Computed values

cubic W in Pm-3n, cubic, one carbon atom captured by a single vacancy, lowest-energy W site, thermal-equilibrium vacancies, p(CH4) = p(H2) = 1 bar, no compound formed
functional: r2SCAN+rVV10 on rescaled r2SCAN geometries
remark: not checked against measurements
log10 of the carbon solubility (atoms per host atom) at 100 °C: -58.2
log10 of the carbon solubility (atoms per host atom) at 400 °C: -29.5
log10 of the carbon solubility (atoms per host atom) at 800 °C: -16.0